{"formula": "cubic KNaMnH6", "sg": "F-43m", "xc": "vdW-DF-cx+SOC", "remark": "doubtful", "hole mass (harmonic mean over directions) [m_e]": 1.663}
{"formula": "trigonal Mg3IrZn8", "sg": "P3m1", "case": "neutral point defect v_Zn (site 3 of 4), 36-site supercell", "xc": "optPBE-vdW", "density of states within about 0.4 eV of the Fermi level [states/eV per atom]": 0.258}